| compound | case | functional | result |
|---|---|---|---|
| [Ti(C6H4O2)2(OH)2]²⁻ dissolved in water | distorted octahedral, singlet, ligand bound by 4 phenolic O; ligand, in any protonation state: catecholate | ωB97M-V/SMD//B3LYP-D4 with no outer waters | intrinsic atomic orbital charge on Ti 1.46 e; mean intrinsic atomic orbital charge per catecholate ligand -1.23 e; mean intrinsic atomic orbital charge per hydroxide ligand -0.50 e; intrinsic atomic orbital charge on the most positive H 0.388 e |
| [Ti(H3SiO4)2(OH)3(H2O)]− in water | octahedral, singlet, ligand bound by 2 O, protonated at O ×6; ligand, in any protonation state: silicate | ωB97M-V/SMD//B3LYP-D4 with no outer waters | intrinsic atomic orbital charge on Ti 1.50 e; mean intrinsic atomic orbital charge per H3SiO4 ligand -0.68 e; intrinsic atomic orbital charge on the water ligand 0.14 e; mean intrinsic atomic orbital charge per hydroxide ligand -0.43 e; intrinsic atomic orbital charge on the most positive H 0.430 e |